Simulation summary

1. triclinic C<sub>6</sub>H<sub>8</sub>Cu<sub>2</sub>I<sub>2</sub>N<sub>2</sub> in P-1: r²SCAN+rVV10 hole density of states mass 8.5 m_e, effective density of valence states at 300 K 6.3e+20 per cm³, distance to the next valence band 0.01 eV
2. cubic Au2 Mg1 Zn1 in Fm-3m: DFT (r2SCAN) mean Bader charge (Mg) 1.64 e, mean Bader charge (Au) -1.07 e, mean Bader charge (Zn) 0.50 e
3. V4O3F9 in C2: r²SCAN+U energy above hull 5 meV/atom, density 3.53 g/cm³
4. orthorhombic Ba1 Ca1 Cu1 Ge3 in Fmmm: DFT (r2SCAN) interband ε2 (0.5 eV) 24, interband ε2 (0.75 eV) 19, interband ε2 (1 eV) 11, interband ε2 (1.25 eV) 13, interband ε2 (1.5 eV) 13, interband ε2 (2 eV) 17
5. rhombohedral Au2 Pt7 Sr3 in R-3m: DFT (r2SCAN) mean interband ε2 from 800 to 2500 nm 33
6. trigonal Cr2 Nb1 O9 Sr3 in P-3m1: r²SCAN+U distance to the next valence band of its spin 0.03 eV
7. orthorhombic Au1 Pt2 Zn6 in Immm: DFT (r2SCAN) electrons per atom (filled shells, Pt 5d) 9.5, band centre from the Fermi level (filled shells, Pt 5d) -3.32 eV, electrons per atom (filled shells, Au 5d) 9.8, band centre from the Fermi level (filled shells, Au 5d) -5.08 eV, electrons per atom (filled shells, Zn 3d) 10, band centre from the Fermi level (filled shells, Zn 3d) -7.30 eV
8. cubic I8 Li6 Zn1 in Fm-3m: r²SCAN+rVV10 volume 27.8 Å³ per atom
9. orthorhombic Cs1 Ir1 O6 W1 in Imma: DFT (r2SCAN) mean Bader charge (Cs) 0.92 e, mean Bader charge (Ir) 2.17 e, mean Bader charge (W) 3.16 e, mean Bader charge (O) -1.04 e
10. orthorhombic Al4 Co1 Cu1 Y2 in Amm2: DFT (r2SCAN) states at the Fermi level 0.41 per eV per atom
11. La3Mg3Al8 in Immm: DFT (r2SCAN) shear modulus 42.8 GPa, Young's modulus 105 GPa, Poisson ratio 0.22, density 3.72 g/cm³, hydrostatic bulk modulus 63.0 GPa, universal anisotropy index 0.79
12. C6H14N8O10S in C2/c: r²SCAN+rVV10 nearest neighbours (H–O) 0.98 Å, nearest neighbours (H–N) 1.02 Å, nearest neighbours (C–O) 1.22 Å, nearest neighbours (C–N) 1.30 Å, nearest neighbours (O–S) 1.47 Å